Computed values

Calculations on Na3Ag2SbO6 in C2/m, #12 with r2SCAN meta-GGA yield an average Bader volume per Na atom of 8.1 Å3, an average Bader volume per Ag atom of 16.1 Å3, an average Bader volume per Sb atom of 9.2 Å3 and an average Bader volume per O atom of 14.2 Å3.
Calculations on lithium indium aluminum bromide (LiInAlBr5) in C2/c, #15 with r2SCAN+rVV10 yield an average Bader volume per Li atom of 4.1 Å3, an average Bader volume per In atom of 31.4 Å3, an average Bader volume per Al atom of 5.4 Å3 and an average Bader volume per Br atom of 40.6 Å3.
Calculations on Sr3CoFe2O9 in C2/m with r2SCAN+U yield an average Bader volume per Sr atom of 15.1 Å3, an average Bader volume per Co atom of 7.0 Å3, an average Bader volume per Fe atom of 6.6 Å3 and an average Bader volume per O atom of 11.8 Å3.
With r2SCAN meta-GGA, we obtain for platinum gallium phosphide (Pt5GaP) in P4/mmm, #123 an average Bader volume per Pt atom of 16.9 Å3, an average Bader volume per Ga atom of 10.4 Å3 and an average Bader volume per P atom of 10.8 Å3.